First-principles data

Crystal & Space group & Case & Functional & Remark & Result \\
\hline
single F-for-O substitution in an amorphous oxide with cation composition In:Ga:Zn = 3:2:1 & - & at an O site originally bonded to Ga at 1.88 Å, Zn at 2.15 Å, In at 2.17 Å, Ga at 2.25 Å & HISS & a learned potential made the glass; not checked against measurements; one site in one model & Fermi level, counted upwards from the conduction band minimum, at which the ion takes two electrons and parts into a neutral O vacancy and a distant ion (charge +1) 0.03 eV \\
F⁻-induced Si–O bond scission in the SiO$_{2}$ model cluster Si(OH)$_{2}$F-OSiH$_{3}$ in water & - & 1 further explicit water, etchant at 1 mol/L, associative path & ωB97M-V/C-PCM//B3LYP-D4 & this method missed its lab check; the change with temperature is unreliable; with so few waters the barrier may be far off & decadic logarithm of the Eyring–Polanyi rate per bond in s⁻¹ at 80 °C with etchant at 1 mol dm⁻³ 4.1 \\
amorphous gallium-zinc oxide (1:5 Ga:Zn) & - & O atom (neighbours Ga at 1.84 Å (which has 4 O), Zn at 1.88 Å (4 O), Zn at 1.91 Å (4 O)), defect-free, quenched sample 4, 1 eV broadening, energy scale calibrated to ZnO's measured peak & r2SCAN with a full core hole & such values missed their lab check; a learned potential made the glass & oxygen K-edge XAS onset (0.25 Mb cross-section threshold) 532.21 eV; O K-edge absorption centroid position in the 528–548 eV window 538.70 eV; E$_{peak}$ (O K-edge XAS, peak 1 of 2) 534.1 eV; position of the 2nd of 2 oxygen K-edge absorption peaks 536.7 eV \\
[Ir(H$_{2}$O)$_{6}$]³⁺(aq) + C$_{2}$H$_{7}$NO(aq) ⇌ [Ir(C$_{2}$H$_{7}$NO)(H$_{2}$O)$_{4}$]³⁺(aq) + 2 H$_{2}$O & - & ligand, in any protonation state: ethanolamine & ωB97M-V/C-PCM//B3LYP-D4 with no outer waters & the same calculation in ωB97M-V/SMD missed its lab check & binding constant expressed as log10 K at 25 °C 22.2 \\
HF- and H$_{3}$O⁺-induced rupture of the Si-O linkage in the Si(CH$_{2}$OH)(OH)$_{2}$-OSiH$_{3}$ cluster (a model of a low-k film or a silane monolayer) in aqueous solution & - & 3 further explicit waters, etchant at 1 mol/L, its parts already together, associative path & r2SCAN-D4/SMD//B3LYP-D4 & this method missed its lab check & Δ‡G at 25 °C (greatest increase from the reactants or any preceding local minimum) 40.1 kJ/mol; log₁₀(k$_{TST}$/s⁻¹) per bond (25 °C, [preassociated etchant] = 1 M) 5.8 \\
low-cristobalite SiO$_{2}$(101) (single-silanol coverage: 4.9 nm⁻²) & - & band of the Si-O stretch of OH bonded to Si (mixed with the motion of the slab's own bonds; the lower in wavenumber of 2 such; one mode per cell) at the reacting site after the step O-H* + SiH3(NiPr2) → O-SiH3* + HNiPr2, 1.6 nm² cell & r2SCAN+rVV10 & not checked against measurements; the product may have lower forms & surface-normal component of the infrared intensity per cell 38 km/mol \\
Al(CH$_{3}$)$_{2}$ adsorbate on Al-terminated Al$_{3}$Ta(110) bearing 5.7 I atoms nm⁻² & - & 1.4 nm² cell & rev-vdW-DF2 & an adsorbed state may be short-lived & r(Al–C) within the adsorbate 1.96 Å; r(C–H) within the adsorbate 1.10 Å \\
isolated V adatom on the bare InP(110) surface & - & - & r2SCAN+rVV10 & this method missed its lab check on barriers; the adatom is metastable, as it's lower once it enters or rearranges the surface; it may sink or react before it hops; it lies within the top layers, so is no ordinary adatom; functionals disagree on its spin & activation energy for adatom hopping along the easiest direction 0.515 eV \\
monoclinic ZrO2 & P21/c & Ga on Zr's site next to Ta on Zr's site, charge +1, spin 1/2, about C1 symmetry, nucleus: Ta with 7 O at 1.95 to 2.26 Å, part of the defect, 4.1 Å from the atom with the most spin & PBEsol on HSE06 geometries & transition-metal guests' couplings missed their lab check; a lower, rearranged state exists; the isotropic part lacks core polarization & anisotropic hf constant b(¹⁸¹Ta) (defined by A∥ = a + 2b) 0.24 MHz \\
pristine (10-10) facet of β-phase Si$_{3}$N$_{4}$ & - & C atom (in CH3; bonded to 3 H, and to Si of the surface; one of 2 alike) of reacted GaMe3 (split into CH3Ga (on N) and 2 × CH3 (on Si)), coverage 0.76 per nm² & r2SCAN ΔSCF on r2SCAN+rVV10 geometries & its lab check passed, but had no case like this; other products may be lower & E$_{B}$(C 1s) (adsorbate-free surface E$_{vac}$ = 0, calibrated to one experimental line) 290.22 eV \\
amorphous gallium-zinc oxide (1:1 Ga:Zn) & - & O atom (bonded to 1 Ga and 2 Zn; 3.34 Å from the defect) at an O vacancy (charge +2; the missing O was bonded to 1 Ga and 3 Zn; nearest metals Ga at 2.1 Å, Zn at 2.7 Å, Zn at 2.8 Å, Zn at 2.9 Å and Ga at 3.2 Å) & LAK on r2SCAN geometries & such values missed their lab check; a learned potential made the glass; includes a lasting rearrangement of the glass & ¹⁷O quadrupole coupling constant (C_Q) 3.97 MHz \\
MgZnO$_{2}$ in space group Pmc2₁ with 3.12% Sn substitution on the Zn sublattice, 6.6×10²⁰ cm⁻³ & - & ordered alloy, periodic array of neutral dopants, at the undoped r2SCAN lattice, no spin-orbit coupling & LAK on r2SCAN geometries & not checked against measurements & relative conduction band velocity at E$_{F}$ assuming one electron per dopant (doped over undoped, with the dopant-array band-folding correction) 0.93; unfolded conduction band (CB) weight at the Fermi level for an electron density equal to the dopant density 82 %; Sn contribution to the conduction band at the energy reached by filling it with one electron per dopant 3.3 %; projection of the pristine host conduction band onto the atom the dopant replaces, at the Fermi energy assuming one electron per dopant 1.0 % \\
the reaction BH3* → BH2* + H* on Ir(211) precovered with 14.6 F per nm² & - & 1.09 nm² cell & optB88-vdW//rev-vdW-DF2 & the same calculation in rev-vdW-DF2 missed its lab check on clean surfaces' barriers; the layer has a lower arrangement that the search missed; the barrier may be far too high, as the path may not begin at the reactant's lowest pose; the saddle has no imaginary mode on a rigid slab; the layer rearranges into a higher form than its reference, and a lower one may exist; any barrier to entering the layer is left out; the saddle is mainly another motion than the bond's breaking & TS energy vs. gas-phase reactant -1.17 eV \\
bare θ-TaN(0001), ending in Ta & - & surface Ta atom (bonded to H and 3 N, and to C and Si of the adsorbate; 0.1 Å above the adsorbate-free surface's top heavy atom) beside reacted SiMe3(NMe2) (split into C4H12NSi (on Ta), CH2 (on Ta) and H (on Ta)), coverage 1.12 per nm² & r2SCAN ΔSCF on r2SCAN+rVV10 geometries & its lab check passed, but had no case like this; the surface is metastable, as it has a lower form; its calibration, in a metal, may not carry over; other products may be lower & Ta 4f7/2 BE (vs. E$_{F}$, one-point calibration to experiment) 22.70 eV \\
gaseous AcOEt & - & name: ethyl acetate & binary-encounter-Bethe (BEB) theory on G0W0 levels//ωB97X-D3(BJ) & this method missed its lab check & peak value of the total electron ionisation cross-section Q$_{ion}$ 13.6 Å² \\
Ti_Al substitution in the TiN(001)/amorphous Al$_{2}$O$_{3}$/TiN(001) sandwich containing 5.2 extra O per nm² & - & 9.4 Å from the electrode's outer plane at interface 1, in the amorphous Al2O3, at a site bonded to 4 O, 8.6×10¹³ per cm² & DFT-r2SCAN & one site in one model; includes a wider rearrangement of the stack; a lone defect's would differ; not checked against measurements & formation energy at the electrode's Fermi level (against hcp Ti and fcc Al) 0.32 eV \\